Compound	Space group	Method	Result
iridium ditelluride	C2/m, monoclinic	r²SCAN	interband contribution to ε2 at 0.5 eV 17; interband contribution to ε2 at 0.75 eV 18; interband contribution to ε2 at 1 eV 13; interband contribution to ε2 at 1.25 eV 17; interband contribution to ε2 at 1.5 eV 15; interband contribution to ε2 at 2 eV 17
FeRhPdCu	F-43m	r²SCAN	copper 3d occupation number per atom 9.7; occupied Cu 3d band center relative to the Fermi level -2.23 eV
MgTiCo4 intermetallic	F-43m, cubic	r²SCAN	net magnetization 0.87 μB per atom
potassium nickel chromium selenide (K2NiCrSe4)	Fddd, orthorhombic	r2SCAN+rVV10	Vzz(K) 0.56 ×10²¹ V/m²; quadrupole asymmetry parameter for potassium 0.75; K quadrupolar coupling constant CQ (absolute value) 0.819 MHz; highest NQR transition frequency for K 0.446 MHz; Vzz(Ni) 1.51 ×10²¹ V/m²; quadrupole asymmetry parameter for nickel 0.13